At the PET-OMat-S (machine-learned potential) level, carbon on the selenium site (site 1 of 2) in Pd3CuSe6 (R3) (1 in 24) shows a substitution energy E_sub of 3.78 eV. According to MACE-MPA-0 (machine-learned potential), aluminum on the zinc site in MgCdZnSe3 (Imm2) (1 in 5) has a substitution energy E_sub of 0.19 eV. According to hybrid DFT (HSE06), Cr substituting for Mo in Ti2WMoTe8 (Pmm2) (1 in 4) (remark: doubtful: it includes the strain energy of another functional's geometry) has a substitution energy E_sub of -0.56 eV. At the DFT (r2SCAN) level, scandium on the barium site (site 3 of 3) in hexagonal perovskite Ba5Nb4O15 (1 in 5) shows a substitution energy E_sub of 0.66 eV. According to PET-OMat-S (machine-learned potential), hafnium on the cobalt site in L10 CoPt (P4/mmm) (1 in 16) has a substitution energy E_sub of -2.44 eV. According to hybrid DFT (HSE06), Zr substituting for Ta in Ta4Mo5 (I4/mmm) (1 in 12) has a substitution energy E_sub of 0.84 eV. At the DFT (LDA) level, Al substituting for Sn (9-fold site) in La10Sn4O3 (I4/mmm) (1 in 8) (remark: doubtful: it includes the strain energy of another functional's geometry) shows a substitution energy E_sub of 1.35 eV. At the r²SCAN+SOC level, phosphorus on the sulfur site (site 1 of 3) in WSn3S5Se3 (Cm) (1 in 10) (remark: doubtful: it includes the strain energy of another functional's geometry) shows a substitution energy E_sub of 1.52 eV. According to DFT (PBEsol), manganese on the molybdenum site in TiNbMo (P3m1) (1 in 9) has a substitution energy E_sub of 0.21 eV. At the hybrid DFT (HSE06) level, zinc on the lithium site in Li2TlBiCl6 (R-3) (1 in 6) (remark: doubtful: it includes the strain energy of another functional's geometry) shows a substitution energy E_sub of 2.88 eV. According to MACE-MPA-0 (machine-learned potential), vanadium on the platinum site (next to 6 Se) in PtSeTe (C2/m) (1 in 12) (remark: doubtful: it includes the strain energy of another functional's geometry) has a substitution energy E_sub of -0.23 eV. At the r²SCAN+rVV10 level, antimony on the bismuth site in SrAgBiSe3 (P2_1/m) (1 in 4) shows a substitution energy E_sub of 0.53 eV.